formula, symmetry, method, remark, result
SrCd4Mg, No. 123, HISS, -, average DOS within approximately ±0.2 eV of the Fermi level 0.375 states/eV per atom
Nb3MoC4, No. 139, MS1, -, average DOS within approximately ±0.2 eV of the Fermi level 0.411 states/eV per atom
Pu2SOBr2, No. 115, PBEsol, doubtful, average DOS within approximately ±0.2 eV of the Fermi level 1.725 states/eV per atom; spin polarization P close to the Fermi level 100 %; largest atomic spin magnetic moment 4.750 Bohr magnetons
Co2NiGe3, No. 123, PBEsol+SOC, -, average DOS within approximately ±0.2 eV of the Fermi level 0.699 states/eV per atom; largest atomic spin magnetic moment 0.620 Bohr magnetons; maximum magnitude of the site-projected orbital moment 0.031 Bohr magnetons
AgCu2AlTe4, No. 121, r²SCAN, -, average DOS within approximately ±0.2 eV of the Fermi level 0.641 states/eV per atom; Voigt–Reuss–Hill shear modulus 9.80 GPa; Hill Young's modulus E_H 27.73 GPa; c11 60.49 GPa; c12 53.41 GPa; c13 49.50 GPa
Al4SnC2Se, No. 187, LDA, -, average DOS within approximately ±0.2 eV of the Fermi level 0.152 states/eV per atom
TaMo2W3Al2, C2, optB88-vdW, -, average DOS within approximately ±0.2 eV of the Fermi level 0.322 states/eV per atom
Dy6Al2O, No. 225, r²SCAN, -, average DOS within approximately ±0.2 eV of the Fermi level 1.888 states/eV per atom; spin polarization P close to the Fermi level -58.43 %; largest atomic spin magnetic moment 4.685 Bohr magnetons